First-principles data

According to rev-vdW-DF2//r2SCAN+rVV10, the etch step (*Si)SiF3 + HF(g) → *SiH + SiF4(g) (HF breaking the last Si-Si back bond; once the site has reacted with 2 HF) on H-terminated Si(110) (one H per surface Si atom) (supercell cross-section 1.25 nm²) (remark: not checked against measurements) has an adsorption energy before reaction (negative if bound) of -0.19 eV.
According to r2SCAN+rVV10, the etch step (*O)3ZrF + HCl(g) → (*O)2ZrClF···*OH (HCl adding across the Zr-O back bond; Zr in place of the reacting Si atom) on hydroxylated α-cristobalite SiO<sub>2</sub>(101) (4.9 OH/nm², single silanols) (supercell cross-section 1.63 nm²) (remark: not checked against measurements; a lower adsorbed state, with the proton already passed, may exist) has an adsorption energy before reaction (negative if bound) of -0.50 eV.
According to HSE06-D3(BJ)//r2SCAN+rVV10, the reaction SiHCl3(g) + H* → SiHCl2* + HCl(g) (exchange with a surface group; the two bonds swap partners) at a surface Ge atom next to Si on Si(001)-(2×1)-H surface (periodic surface cell, 2.36 nm²) (remark: not checked against measurements) has an adsorption energy before reaction (negative if bound) of -0.40 eV, a reaction energy (from the separated reactants to the separated products) of 0.22 eV, a reaction energy (from the separated reactants to the adsorbed products, before desorption) of 0.03 eV and a desorption energy of the gaseous product of 0.19 eV.